DFT results

compound, space group, system, method, atomic volume [A^3/atom]
PtNiGeSi, Pmn21, -, DFT (PBE), 15
Li2FeO3, "Cmc2_1, orthorhombic", under biaxial strain of +2% in the (100) plane, DFT (PBEsol), 11